Simulation summary

According to r2SCAN on HSE06 geometries, Cr substituting for Al in alpha-Al₂O₃ (charge 0, spin 3/2, about C3 symmetry, nucleus: Al with 6 O at 1.85 to 1.98 Å, 3.53 Å from the atom with the most spin, mean of 3 alike) (remark: the isotropic part lacks core polarization) has an isotropic ²⁷Al hyperfine coupling a of 2.65 MHz and an axial ²⁷Al hyperfine coupling b (A∥ = a + 2b) of 0.60 MHz.